| formula | case | theory | remark | result |
|---|---|---|---|---|
| Zr(NEtMe)4 adsorbed on bare Ge(100), with buckled dimers (p(2×2)) | coverage 0.39 per nm², intact | HSE06-D3//r²SCAN+rVV10 | the same calculation in r2SCAN+rVV10 missed its lab check | adsorption energy (negative if bound) -2.89 eV |
| In-Ga-O in the amorphous phase (In:Ga at. ratio 1:5) | Ga atom (bonded to 5 O at 1.90 to 2.03 Å), defect-free, melt-quenched sample 1 | r²SCAN with semicore states | such values missed their lab check; a learned potential made the glass | quadrupole coupling C_Q of ⁷¹Ga -22.4 MHz |